Within r²SCAN, scheelite-type HoLiF4 is found to have a formation energy of -4.10 eV/atom.

RuPaSb (Pnma) was studied in r²SCAN, where its density equals 10.65 g/cm³ and its cohesive energy equals 5.81 eV/atom.

Within r2SCAN+rVV10, Zr3O4TeS (P4/nmm) is found to have a net magnetic moment of 0.00 μB/atom.

ThK2O3 (C2/c) was studied in PBE, where its density equals 5.38 g/cm³, its energy above competing phases equals 68 meV/atom and its cohesive energy equals 5.42 eV/atom. Measurements on ThK2O3 (monoclinic, Li2TiO3 type, C2/c) find a density of 5.4 g/cm³ (experimental density).

Within PBE, AuCs5Te2 (Cmcm) is found to have a formation energy of -0.78 eV/atom.

Ba3TiO5 (I4/mcm) was studied in HSE06, where its theoretical band gap equals 4.17 eV.

RuVGe (F-43m) was studied in PBEsol, where its theoretical band gap equals 0.00 eV.

Cs2LiInF6 (Fm-3m) was studied in PBE0, where its volume equals 16.8 Å³/atom.